Simulation summary

- TaIrGe [P-6m2]: GGA-PBEsol electron-phonon resistivity at 300 K 19.6 μΩ cm
- MoCu$_3$ [P4/mmm]: r²SCAN electron-phonon resistivity at 300 K 9.5 μΩ cm
- BaRhCu$_2$ [R3m]: GGA-PBEsol electron-phonon resistivity at 300 K 13.2 μΩ cm
- ZrNiGe$_2$ [P4/nmm]: r²SCAN electron-phonon resistivity at 300 K 28.5 μΩ cm
- TiZr$_2$Si$_2$ [P4/mbm], on the lattice of TiTa2Si2: GGA-PBEsol electron-phonon resistivity at 300 K 30.3 μΩ cm
- BaZnAuGa$_2$ [Imm2]: GGA-PBEsol electron-phonon resistivity at 300 K 29.8 μΩ cm
- ZrV3B4 [Pmm2]: GGA-PBEsol electron-phonon resistivity at 300 K 20.2 μΩ cm
- Nb$_3$Mo$_3$CuAl [Pmm2]: GGA-PBEsol (remark: doubtful) electron-phonon resistivity at 300 K 103.7 μΩ cm
- Zr$_2$MoCu [Fm-3m]: GGA-PBEsol electron-phonon resistivity at 300 K 18.7 μΩ cm
- TaPt2 [Cmcm]: GGA-PBEsol electron-phonon resistivity at 300 K 22.5 μΩ cm
- Hf3ZrRh2 [P4/mmm]: GGA-PBEsol electron-phonon resistivity at 300 K 35.4 μΩ cm
- YRu$_2$Ga$_2$B [P4/mmm]: GGA-PBEsol electron-phonon resistivity at 300 K 28.5 μΩ cm